Simulation summary

1L-SnSb2Te4/1L-Bi2Te3 by r2SCAN+rVV10 with HSE06 band edges (remark: unreliable, as it has next to no gap) → Ec(SnSb2Te4) - Ec(Bi2Te3) 0.567 eV
1L-In2Se3-oct/1L-InSe by r2SCAN+rVV10 with HSE06 band edges → Ec(In2Se3-oct) - Ec(InSe) -1.21 eV
1L-CaFI/1L-CdI2 by r2SCAN+rVV10 with HSE06 band edges → Ec(CaFI) - Ec(CdI2) 1.76 eV
PtSSe on MoSi2N4 by r2SCAN+rVV10 with HSE06 band edges → Ec(PtSSe) - Ec(MoSi2N4) -0.284 eV